Calculated properties

1. the gas-phase silylation RuOF4 + SiH2Cl2 → RuO(SiHCl2)F3 + HF: PW6B95-D3(BJ)//ωB97X-D3(BJ) (remark: not checked against measurements; a species has a lower, rearranged form) ΔH of reaction at 298 K -104.0 kJ/mol
2. gas-phase oxidative addition Ru(cymene) + CH4 → RuH(cymene)(CH3), cymene: p-cymene: r²SCAN-D4//ωB97X-D3(BJ) (ωB97X-V for some structures) (remark: the same calculation in ωB97M-V missed its lab check on transition metals' reaction enthalpies) ΔH of reaction at 298 K -109.9 kJ/mol
3. vapor-phase reaction of the amidinate Rh(Me-amd)(CO)2 with HF yielding RhH(Me-amd)F(CO)2, Me-amd: N,N'-dimethylacetamidinate: PBE0-D3(BJ)//ωB97X-D3(BJ) (remark: the same calculation in ωB97M-V missed its lab check on transition metals' reaction enthalpies; a species has a lower, rearranged form) ΔH of reaction at 298 K 63.0 kJ/mol
4. the gas-phase protolysis Ga(C2H5)3 + CH3CH2OH → Ga(CH3CH2O)(C2H5)2 + C2H6: PBE0-D3(BJ)//ωB97X-D3(BJ) ΔH of reaction at 298 K -90.5 kJ/mol
5. gas-phase abstraction Pt(CH3)2(cod) + F → Pt(cyclo[CH2CH2CHCHCH2CHCHCH])(CH3)2 + HF, cod: 1,5-cyclooctadiene: PBE0-D3(BJ)//ωB97X-D3(BJ) (remark: the same calculation in ωB97M-V missed its lab check on transition metals' reaction enthalpies) ΔH of reaction at 298 K -190.5 kJ/mol
6. the gas-phase protolysis Ni(dmap)2 + N2H4 → Ni(NH2NH)(dmap) + Hdmap, Hdmap: 1-dimethylamino-2-propanol, dmap: 1-dimethylamino-2-propoxide: ωB97M-V//ωB97X-D3(BJ) (ωB97X-V for some structures) (remark: this method missed its lab check on transition metals' reaction enthalpies) ΔH of reaction at 298 K 84.6 kJ/mol, Gibbs free energy change for the reaction at 100 °C and 1 bar 68.2 kJ/mol, Gibbs free energy change for the reaction at 200 °C and 1 bar 63.6 kJ/mol, Gibbs free energy change for the reaction at 300 °C and 1 bar 59.0 kJ/mol, Gibbs free energy change for the reaction at 400 °C and 1 bar 54.3 kJ/mol
7. gas-phase oxidative addition Ru(Me-amd)2(CO) + Si2H6 → Ru(Me-amd)2(SiH3)2(CO), Me-amd: N,N'-dimethylacetamidinate: ωB97M-V//ωB97X-D3(BJ) (remark: this method missed its lab check on transition metals' reaction enthalpies; a species has a lower, rearranged form; the bond is only partly broken in the product) ΔH of reaction at 298 K -129.1 kJ/mol, Gibbs free energy change for the reaction at 100 °C and 1 bar -52.1 kJ/mol, Gibbs free energy change for the reaction at 200 °C and 1 bar -32.4 kJ/mol, Gibbs free energy change for the reaction at 300 °C and 1 bar -13.1 kJ/mol, Gibbs free energy change for the reaction at 400 °C and 1 bar 5.9 kJ/mol
8. the gas-phase insertion ScCp2Cl + SiCl2 → Sc(SiCl3)Cp2: r²SCAN-D4//ωB97X-D3(BJ) (remark: the same calculation in ωB97M-V missed its lab check on transition metals' reaction enthalpies; the bond is only partly broken in the product) ΔH of reaction at 298 K -118.3 kJ/mol